{"formula": "rhombohedral LaPd2Sc", "sg": "R-3m, #166", "xc": "r²SCAN", "ρλ figure of merit along the worst transport axis [×10⁻¹⁶ Ω m²]": 19.1}
{"formula": "monoclinic B3Pt4", "sg": "C2/c, #15", "xc": "r²SCAN", "ρλ figure of merit along the worst transport axis [×10⁻¹⁶ Ω m²]": 27.8}
{"formula": "Hf6GaAs2", "sg": "P-62m", "xc": "r²SCAN", "ρλ figure of merit along the worst transport axis [×10⁻¹⁶ Ω m²]": 86.4}
{"formula": "tetragonal Al3Mn2", "sg": "I4/mmm, #139", "xc": "r²SCAN", "ρλ figure of merit along the worst transport axis [×10⁻¹⁶ Ω m²]": 35.7}
{"formula": "rhombohedral PScTeY", "sg": "R3m, #160", "xc": "r²SCAN", "ρλ figure of merit along the worst transport axis [×10⁻¹⁶ Ω m²]": 76.1}
{"formula": "GdAl3", "sg": "R-3m", "xc": "r²SCAN", "ρλ figure of merit along the worst transport axis [×10⁻¹⁶ Ω m²]": 23.3}
{"formula": "tetragonal Cu2La3", "sg": "P4/mbm, #127", "xc": "r²SCAN", "ρλ figure of merit along the worst transport axis [×10⁻¹⁶ Ω m²]": 18.4}
{"formula": "tetragonal Co5CrP", "sg": "P4/mmm, #123", "xc": "r²SCAN", "ρλ figure of merit along the worst transport axis [×10⁻¹⁶ Ω m²]": 18.7, "transport spin polarization [%]": -20}
{"formula": "SrIr2Zn9", "sg": "I41/amd", "xc": "r²SCAN", "ρλ figure of merit along the worst transport axis [×10⁻¹⁶ Ω m²]": 20.9}
{"formula": "Ce2WN4", "sg": "I4/mmm", "xc": "r²SCAN", "ρλ figure of merit along the worst transport axis [×10⁻¹⁶ Ω m²]": 52.3}
{"formula": "trigonal Ba3Fe2O9Pd", "sg": "P-3m1, #164", "xc": "r2SCAN+U", "ρλ figure of merit along the worst transport axis [×10⁻¹⁶ Ω m²]": 98.5}
{"formula": "In2S", "sg": "P31m", "xc": "r2SCAN+rVV10", "ρλ figure of merit along the worst transport axis [×10⁻¹⁶ Ω m²]": 148}